Simulation summary

Fe5Pt3 (P4/mmm) by BEEF-vdW → magnetic moment 1.85 μB/atom
MnCo4Al2In (Pmmm) by mBEEF → magnetic moment 0.73 μB/atom
EuCa6 (R-3) by r2SCAN → magnetic moment 1.15 μB/atom
Fe2CoNi3 (P2/m) by HSE06 → magnetic moment 1.73 μB/atom
La4Ni3PdO10 (P-1) by HSE06 → magnetic moment 0.22 μB/atom
MnN2S2 (P-3m1) by CAM-B3LYP → magnetic moment 0.60 μB/atom
PbMn2F6 (P-31m), ferromagnetically ordered by optB88-vdW+U+SOC → magnetic moment 1.11 μB/atom
SrCoGaO6 (P312) by r2SCAN → magnetic moment 0.44 μB/atom
CoCrH6 (R-3) by r2SCAN → magnetic moment 0.38 μB/atom
Sr2FeCuO4 (C2/m) by PBEsol → magnetic moment 0.00 μB/atom
Cs2LiVI6 (P-3m1) by HSEsol → magnetic moment 0.20 μB/atom
Sr5Mn5O13 (P4/m) by PBEsol (remark: not the ground state) → magnetic moment 0.83 μB/atom